Computed values

dilute Si in Al (250 °C, −1.5 GPa) by PBEsol barriers and modes in the five-frequency model (remark: positive pressure is hydrostatic tension) → log base 10 of the solute diffusivity in square centimeters per second -15.71
dilute Tl in Cu (100 °C, −1.5 GPa) by PBEsol barriers and modes in the five-frequency model (remark: positive pressure is hydrostatic tension) → log base 10 of the solute diffusivity in square centimeters per second -27.01
dilute Mg in Al (205 °C, +0.4 GPa) by PBEsol barriers and modes in the five-frequency model (remark: positive pressure is hydrostatic tension) → log base 10 of the solute diffusivity in square centimeters per second -15.11
dilute Sn in Ag (500 °C, +0.6 GPa) by PBEsol barriers and modes in the five-frequency model (remark: positive pressure is hydrostatic tension) → log base 10 of the solute diffusivity in square centimeters per second -11.88
dilute In in Ag (425 °C, +0.7 GPa) by PBEsol barriers and modes in the five-frequency model (remark: positive pressure is hydrostatic tension) → log base 10 of the solute diffusivity in square centimeters per second -13.34